We ran r²SCAN on Na6O9Se2 (space group Fm-3m, #225) and found that its CBM effective mass is 0.52 mₑ. When Cr4FeV5 (space group P4/mmm, #123) is calculated with r²SCAN, the Bader partial charge averaged over V sites is 0.52 e, the Bader partial charge averaged over Cr sites is -0.43 e and the Bader partial charge averaged over Fe sites is -0.87 e. When CmO2 (space group Fm-3m, #225) is calculated with r²SCAN, the d ln M/d ln V is 0.49 and the bulk modulus −V(∂P/∂V) is 167 GPa. When Ba3Sb2 (space group R-3c) is calculated with r2SCAN+rVV10, the basal-plane hole effective mass is 1.6 mₑ and the mh* (∥ c) is 1.8 mₑ. We ran r2SCAN+rVV10 on As2K2Zr (space group Ibam, #72) and found that its mh* (∥ c) is 0.25 mₑ, its b-axis hole effective mass is 2.1 mₑ and its mh* along a is 4.7 mₑ. We ran r²SCAN on CaZn2 (space group P6_3/mmc, #194) and found that its G is 33.5 GPa, its Young modulus is 83.5 GPa, its Poisson's ratio ν is 0.24, its density is 4.86 g/cm3, its bulk modulus −V(∂P/∂V) is 54.5 GPa and its universal elastic anisotropy (AU) is 0.14. We ran r²SCAN on YNi2Te3 (space group P21/m) and found that its average atomic basin volume of yttrium from Bader analysis is 16.4 Å³, its average atomic basin volume of nickel from Bader analysis is 14.7 Å³ and its average atomic basin volume of tellurium from Bader analysis is 34.5 Å³. We ran HSE06 on ferric arsenate (space group P-1, #2) and found that its calculated Eg (direct) is 4.25 eV.